GaAl2Bi3 [Pmn21], on the lattice of GaAl2Sb3 by DFT-HSE06 -> calculated minimum vertical band gap 0.369 eV